{"compound": "Ca2MnPt4Ga3", "space_group": "P-4m2", "method": "DFT (r2SCAN)", "shear modulus G [GPa]": 36.6, "Young's modulus (Y) [GPa]": 99.4, "Poisson coefficient": 0.36, "theoretical density [g cm⁻³]": 10, "bulk modulus (K) [GPa]": 115, "elastic anisotropy (universal index)": 0.27}